Calculated properties

## orthorhombic Hf3 O8 Sn1 in I2_12_12_1
r2SCAN meta-GGA results
density: 7.831 g/cm³
mean distance to the nearest neighbour: 2.045 Å
lattice constant a: 5.615 Å
lattice constant b: 10.52 Å
lattice constant c: 11.23 Å

## orthorhombic Hf2 Si4 V1 W1 in Pmmm
DFT (PBEsol) results
density of states within about 0.2 eV of the Fermi level: 0.723 states/eV per atom

## trigonal Al6 Ir1 Pt3 in P3m1
DFT (PBEsol) results
density of states within about 0.2 eV of the Fermi level: 0.255 states/eV per atom

## trigonal Ni1 Se1 Te1 in P3m1, -1% uniaxial strain along [0001]
DFT (PBEsol) results
volume: 19 Å³/atom

## tetragonal In2 Ni1 Sn1 in P4/mmm
PET-OMat-S (machine-learned potential) results
elastic constant C44: 2.53 GPa
Poisson's ratio (Hill average): 0.441
longitudinal speed of sound in a polycrystal: 2.926 km/s
transverse speed of sound in a polycrystal: 0.951 km/s
elastic Debye temperature: 116.2 K

## trigonal Ca1 Mn2 P2 in P-3m1, spins alternating (11-20) planes
r2SCAN meta-GGA results
remark: doubtful: it includes the strain energy of another functional's geometry
energy relative to the ferromagnetic start: -237.0 meV per Mn atom

## trigonal Cd1 Cl1 P1 Pb1 in P3m1
DFT-LDA results
remark: doubtful: it includes the strain energy of another functional's geometry
formation energy: -0.2 eV/atom

## cubic Fe2 Sn1 V1 in Fm-3m
DFT (PBEsol) results
remark: not the ground state
formation energy: -0.1 eV/atom

## monoclinic Co2 Ni1 Pt1 Si4 in Pm
DFT (PBE) results
shortest distance from Pt to its first shell of neighbours: 2.398 Å
longest distance from Pt to its first shell of neighbours: 2.850 Å

## tetragonal ordered Sr0.5Ca0.5WO3 in P4/mmm
DFT (PBEsol) results
volume: 12 Å³/atom

## rhombohedral Al1 Ga1 O3 in R3c
DFT (PBE) results
electron effective mass: 0.32 m_e

## In5GaSb6 in Pm, +2.4% uniaxial strain along [010]
DFT (PBEsol) results
longest distance from In to its first shell of neighbours: 2.852 Å
mean transverse strain: -0.697 %

## cubic tellurium (Te) in Pm-3m, -3.6% biaxial strain in the (001) plane, other dimensions held
PET-OMAD-S (machine-learned potential) results
energy relative to the unstrained cell: 34.43 meV/atom
mean in-plane stress, positive in tension: -5.611 GPa

## Ga8SnGeO16 in P-1, -1% biaxial strain in the (010) plane
HSE06@PBE results
computed smallest direct gap: 4.076 eV

## monoclinic hafnium oxide in P2_1/c, +0.75% biaxial strain in the (001) plane
HSE06@PBE results
computed band gap: 5.9 eV
lab value: unstrained HfO2 (monoclinic, P21/c): band gap 5.8 eV

## rhombohedral ordered AlP0.5Sb0.5 in R3m
GW (G₀W₀@PBE) results
computed band gap: 1.2 eV